{"compound": "TaWN2(11-20)", "space_group": "P3m1", "system": "6.1 Å thick layer", "method": "PBEsol", "ionization potential [eV]": 3.96}
{"compound": "Ga2AlAsSb2", "system": "(010) slab, approximately 9 Å in thickness, {100}-oriented in the parent tetragonal frame, phosphorus in place of the outermost arsenic", "method": "HSE06@PBE", "ionization potential [eV]": 5.00}
{"compound": "ordered In0.6Ga0.2Al0.2P(11-20)", "space_group": "R3m", "system": "8.1 Å thick layer", "method": "PBEsol", "ionization potential [eV]": 5.39}
{"compound": "YCN(010)", "space_group": "C2/m", "system": "5.6 Å thick layer", "method": "PBEsol", "ionization potential [eV]": 2.40}
{"compound": "As2Se3", "system": "two-dimensional (2D) nanosheet", "method": "PBEsol", "ionization potential [eV]": 5.50}
{"compound": "Cu2Bi2Al2S3Cl8", "space_group": "P63/m", "system": "two-dimensional (2D) nanosheet, number of layers: 1", "method": "HSE06", "ionization potential [eV]": 6.97}
{"compound": "ordered W0.5Mo0.5S2", "space_group": "Pmma", "system": "two-dimensional (2D) nanosheet, 2-layer", "method": "HSE06", "ionization potential [eV]": 5.78}
{"compound": "ordered GaTe0.5Se0.5", "space_group": "P63mc", "system": "two-dimensional (2D) nanosheet, 2-layer", "method": "r2SCAN+D3(BJ)", "remark": "doubtful", "ionization potential [eV]": 5.73}
{"compound": "Li4CdP2", "space_group": "R-3m", "system": "(11-20) surface, 6.6 Å film", "method": "PBE", "ionization potential [eV]": 4.20}
{"compound": "scheelite-type SrMoO4", "space_group": "I41/a", "system": "(001) surface, 9.1 Å film", "method": "LDA", "ionization potential [eV]": 7.19}
{"compound": "BiSbTe3", "system": "Vac_{Te}× center (next to 2 Bi and 1 Sb) in a sheet, 20-atom supercell", "method": "HSE06", "remark": "doubtful", "ionization potential [eV]": 4.82}
{"compound": "SiO2", "system": "(001) slab, ~9 Å thick, outermost O replaced by S", "method": "PBE+D3", "ionization potential [eV]": 7.07}
{"compound": "Bi3SbTe6", "space_group": "Pm", "system": "two-dimensional (2D) nanosheet, 2-layer", "method": "PBE+D3(BJ)", "remark": "doubtful", "ionization potential [eV]": 4.87}
{"compound": "ordered AlP0.75As0.25(11-20)", "space_group": "R3m", "system": "9.8 Å thick layer", "method": "HSE06+D3(BJ)", "ionization potential [eV]": 6.04}
{"compound": "chalcopyrite LiInSe2", "space_group": "I-42d", "system": "(110) surface, 8.4 Å film", "method": "HSE06@PBE", "ionization potential [eV]": 6.63}
{"compound": "MgZn2S3(010)", "space_group": "Cm", "system": "11.5 Å thick layer", "method": "HSE06@PBE", "ionization potential [eV]": 6.77}
{"compound": "PbSnSeTe(11-20)", "space_group": "R3m", "system": "6.7 Å thick layer", "method": "PBE", "ionization potential [eV]": 4.48}
{"compound": "matlockite-type BaFI(100)", "space_group": "P4/nmm", "system": "9.2 Å thick layer", "method": "RPBE", "ionization potential [eV]": 5.11}
{"compound": "Hf3Se5S", "space_group": "P31m", "system": "sheet, 1 layer", "method": "rev-vdW-DF2", "ionization potential [eV]": 5.85}
{"compound": "ordered Si0.5Sn0.5(010)", "space_group": "Amm2", "system": "16.9 Å thick hydrogen-passivated film", "method": "HSE06@PBE", "ionization potential [eV]": 4.77}
{"compound": "SrZn2Sb2(11-20)", "space_group": "P-3m1", "system": "9.0 Å thick layer", "method": "r2SCAN", "ionization potential [eV]": 3.92}
{"compound": "BaH2", "space_group": "Pnma", "system": "(010) surface, 10.3 Å film", "method": "PBEsol", "ionization potential [eV]": 3.60}
{"compound": "ordered W0.5Mo0.5O2", "space_group": "Cm", "system": "two-dimensional (2D) nanosheet, 2-layer", "method": "r2SCAN+rVV10", "ionization potential [eV]": 6.71}
{"compound": "diamond cubic Si", "space_group": "Fd-3m", "system": "(001) surface, 10.9 Å film, hydrogen-capped", "method": "HSE06@PBE", "ionization potential [eV]": 5.36}